ordered Ga$_{0.5}$Al$_{0.5}$N in P3m1, #156 by PET-OMat-S+D3(BJ) (machine-learned potential) → E$_{f}$ -1.08 eV atom⁻¹